rearranged bare monoclinic HfO2(001) after replacement of 5.7 O/nm² with 2 Cl each (1.05 nm² supercell) was studied in r²SCAN+rVV10 (remark: a rebuilt layer, which a real surface needn't reach), where its mean Bader charge before the modification (lifted surface Hf bonded to 4 Cl of the added atoms) equals 2.64 e, its mean Bader charge after the modification (lifted surface Hf bonded to 4 Cl of the added atoms) equals 2.52 e, its mean length of the intact back bonds to O before the modification (lifted surface Hf bonded to 4 Cl of the added atoms) equals 1.977 Å and its mean length of the intact back bonds to O after the modification (lifted surface Hf bonded to 4 Cl of the added atoms) equals 1.929 Å.